DFT-PBEsol run on Nb₂ZrCaO₈ (I-4m2) finished: formation energy = -3.0 eV/atom
AM05 run on Ca₂Sr₂NaB₃N₆ (Fmmm) finished: hole mass (harmonic mean over directions) = 0.770 m_e